Calculated properties

MgO in Fm-3m, H_{i}–B_{Mg}, charge +1, spin 1/2, about Cs symmetry, nucleus: Mg with 6 O at 2.07 to 2.12 Å, 4.69 Å from the atom with the most spin | HSE06 (remark: this charge is never the stable one; the isotropic part lacks core polarization) | magnesium-25 hyperfine interaction along the principal axis of weakest coupling: -5.78 MHz | ²⁵Mg HFC principal component Aii (middle in magnitude): -5.78 MHz | ²⁵Mg HFC principal component Aii (largest in magnitude): -7.61 MHz